Simulation summary

With hybrid DFT (HSE06), we obtain for Mg1 Ni1 O2 [P4/m, tetragonal] a calculated least direct gap of 5.11 eV, a density of 5.22 g/cm³ and an energy above competing phases of 6 meV/atom.
Calculations on Al1 Pt2 Sr2 [C2/c, monoclinic] with DFT (r2SCAN) yield a volume of 23.8 Å³ per atom.
With r²SCAN+rVV10, we obtain for KLuGa2S5 [P-4m2] a formation energy of -1.37 eV per atom.
With RPBE against the same mixture relaxed again, we obtain for L21 Fe2TiAl (compare: mixture) an energy in RPBE above the mixture of its competing phases of -68 meV per atom.